DFT results

Within rev-vdW-DF2, Al(CH3CH(CH2)CH3)3* + CuCl* → Al(CH3CH(CH2)CH3)3Cl* + Cu* on the Al-terminated θ-CuAl2(001) surface (remark: this method missed its lab check; only an estimate, as no saddle converged; further bonds break past the saddle) is found to have an activation barrier from the separately adsorbed reactants of 0.94 eV.
the conversion of adsorbed BH3 and adsorbed chlorine into adsorbed BH2 and adsorbed HCl on Rh(111) was studied in optB88-vdW//rev-vdW-DF2 (remark: the same calculation in rev-vdW-DF2 missed its lab check; probably too high; only an estimate, as no saddle converged), where its activation barrier from the separately adsorbed reactants equals 1.51 eV.
Within optB88-vdW//rev-vdW-DF2, the reaction Ru(CH2CHCHCH2)(PhEt)* + O* → Ru(CH2CHCCH2)(PhEt)* + OH* on Ru(10-15) (PhEt: ethylbenzene) (remark: the same calculation in rev-vdW-DF2 missed its lab check) is found to have an activation barrier from the separately adsorbed reactants of 2.24 eV.
Within RPBE//rev-vdW-DF2, the reaction cyclo[CH(O)CHCHCHCHCHCHCH]* + O* → cyclo[C(O)CHCHCHCHCHCHCH]* + OH* on Cu(111) is found to have an activation barrier from the separately adsorbed reactants of 0.54 eV.
the reaction H2O* + Cl* → HCl* + OH* on Si-terminated hexagonal MoSi2(10-11) was studied in RPBE//rev-vdW-DF2, where its activation barrier from the separately adsorbed reactants equals 0.51 eV.
Within rev-vdW-DF2, the reaction of adsorbed N,N'-dimethylacetamidinate with adsorbed HCOOH to give adsorbed N,N'-dimethylacetamidine and adsorbed HCOO on Ir(111) (HMe-amd: N,N'-dimethylacetamidine, Me-amd: N,N'-dimethylacetamidinate) (remark: this method missed its lab check) is found to have an activation barrier from the separately adsorbed reactants of 0.39 eV.
Within optB88-vdW//rev-vdW-DF2, WF5* + AlH3F* → WHF5* + AlH2F* on W(110) (remark: the same calculation in rev-vdW-DF2 missed its lab check; only an estimate, as no saddle converged; further bonds break past the saddle; the top lies below the separated reactants or products) is found to have an activation barrier from the separately adsorbed reactants of 0.99 eV.
MoF5* + SiH3* → MoF4* + SiH3F* on Mo(110) was studied in r2SCAN+rVV10//rev-vdW-DF2 (remark: the same calculation in rev-vdW-DF2 missed its lab check; the path may rise further; only an estimate, as no saddle converged), where its activation barrier from the separately adsorbed reactants equals 0.45 eV.
Within optB88-vdW//rev-vdW-DF2, the NH3* + Cl* → NH2* + HCl* step on the (100) surface of CoSi with mixed Co/Si termination (remark: the same calculation in rev-vdW-DF2 missed its lab check) is found to have an activation barrier from the separately adsorbed reactants of 1.15 eV.
IrCl(CO)3* + AlCl2* -> Ir(CO)3* + AlCl3* on Al/Ir-terminated IrAl (110) was studied in RPBE//rev-vdW-DF2 (remark: only an estimate, as no saddle converged; the top lies below the separated reactants or products), where its activation barrier from the separately adsorbed reactants equals -0.10 eV.
the reaction TiCl* + H* → Ti* + HCl* on Al-terminated Al3Ti(110) was studied in optB88-vdW//rev-vdW-DF2 (remark: the same calculation in rev-vdW-DF2 missed its lab check; a lower minimum lies just before the saddle), where its activation barrier from the separately adsorbed reactants equals 2.28 eV.
Within optB88-vdW//rev-vdW-DF2, the elementary step Ta(CH3O)5(ads) + H(ads) → Ta(CH3O)4(ads) + CH3OH(ads) on the Al-terminated (110) surface of Al3Ta (remark: the same calculation in rev-vdW-DF2 missed its lab check) is found to have an activation barrier from the separately adsorbed reactants of 1.78 eV.